DFT results

We ran r²SCAN on a (0 1 0) slab of orthorhombic ZrSnO4 in Pmmm (remark: may be polar) and found that its surface energy is 1.30 J/m².

We ran r²SCAN on a (10-11) slab of hexagonal CoAl6Si2 in P-62m (no spin) and found that its surface energy is 1.15 J/m².

When a (0 1 0) slab of orthorhombic RbKZn3Te4 in Ima2 is calculated with r2SCAN+rVV10, the surface energy is 0.35 J/m².

When a (10-11) slab of Hf2AlN MAX phase is calculated with r²SCAN, the surface energy is 1.86 J/m².

We ran r²SCAN on the (100) surface of Ga2CN in P-4m2 and found that its surface energy is 0.57 J/m².

We ran r2SCAN+rVV10 on the (001) surface of In2TiS5 in C2/m (remark: may be polar) and found that its surface energy is 0.51 J/m².

Experiment gives SiC (phase not stated) a mean surface energy of 2.8 J/m² (ceramic). We ran r²SCAN on a (11-20) slab of 24R-carborundum in R3m and found that its surface energy is 3.12 J/m².

We ran r²SCAN on a (0 1 0) slab of orthorhombic perovskite strontium hafnium oxide in Pnma and found that its surface energy is 1.32 J/m².

When a (0 1 1) slab of orthorhombic SiO(SO3) in Pna21 is calculated with r2SCAN+rVV10, the surface energy is 0.93 J/m².

We ran r2SCAN+rVV10 on a (1 2 0) slab of orthorhombic In3GaN4 in Pmn21 and found that its surface energy is 1.81 J/m².

We ran r²SCAN on the (0001) surface of Au3Hg in P-3m1 and found that its surface energy is 0.53 J/m².

We ran r²SCAN on a (0 0 1) slab of tetragonal Nb2MoSe in P4/nmm and found that its surface energy is 0.08 J/m².

We ran r²SCAN on a (1 1 1) slab of orthorhombic Sr2Pb in Pnma and found that its surface energy is 0.58 J/m².

We ran r2SCAN+rVV10 on the (20-1) surface of BiInS2 in P21/m and found that its surface energy is 0.53 J/m².

We ran r2SCAN+rVV10 on a (11-20) slab of trigonal KAu3SnSi2Te6 in P312 and found that its surface energy is 0.32 J/m².

When a (1 0 0) slab of monoclinic Fe2Se3S in P21 (no spin) is calculated with r2SCAN+rVV10, the surface energy is 1.24 J/m².

When a (12-32) slab of trigonal Pb3Te2Se in P-3m1 is calculated with r2SCAN+rVV10, the surface energy is 0.41 J/m².

We ran r²SCAN on a (0 0 1) slab of orthorhombic Co7Ni8Ga in Pmm2 and found that its surface energy is 2.07 J/m².

When a (2 1 1) slab of orthorhombic LaWB4 in Pbam is calculated with r²SCAN, the surface energy is 2.24 J/m².

We ran r²SCAN on a (1 2 1) slab of orthorhombic Mg2Cu6Si3 in Ibam (remark: perhaps lowered by a distortion) and found that its surface energy is 0.74 J/m².

We ran r²SCAN on the (100) surface of Cd5GeAs2S4 in P-4m2 and found that its surface energy is 0.48 J/m².

We ran r2SCAN+rVV10 on a (1 0 0) slab of monoclinic GeIrSe in P21/c and found that its surface energy is 1.30 J/m².

We ran r²SCAN on a (1 1 2) slab of orthorhombic bismuth tin oxide in P212121 (remark: may be polar) and found that its surface energy is 1.17 J/m².

We ran r²SCAN on the (010) surface of MgBeS2 in Pna21 and found that its surface energy is 0.56 J/m².

We ran r²SCAN on a (1 1 0) slab of tetragonal Ta2VRe2 in P4/mmm and found that its surface energy is 3.27 J/m².

When a (1 1 0) slab of monoclinic Zn2Sn2Sb3As in C2 is calculated with r2SCAN+rVV10 (remark: may be polar), the surface energy is 0.73 J/m².

When a (1 0 0) slab of monoclinic ZrTe2S in P21/m is calculated with r2SCAN+D4 (remark: perhaps lowered by a distortion), the surface energy is 0.20 J/m².

We ran r2SCAN+rVV10 on a (2 1 1) slab of tetragonal InSn2Cl5 in I4/mcm and found that its surface energy is 0.23 J/m².

We ran r²SCAN on a (11-22) slab of trigonal indium tellurate in P312 and found that its surface energy is 1.19 J/m².

When the (11-20) surface of K2Na2Sn2Sb2IBr in R3m is calculated with r2SCAN+rVV10, the surface energy is 0.47 J/m².

When a (3 2 1) slab of cubic Sc3Ru4In in Im-3m is calculated with r²SCAN, the surface energy is 1.96 J/m².

We ran r²SCAN on a (2 0 -1) slab of monoclinic Na3YSi6O15 in C2/m (remark: may be polar) and found that its surface energy is 1.22 J/m².